Simulation summary

## TaHfMoRh (P4mm, #99)
vdW-DF3-opt2 results
remark: doubtful
average vF: 3.241 10⁵ m/s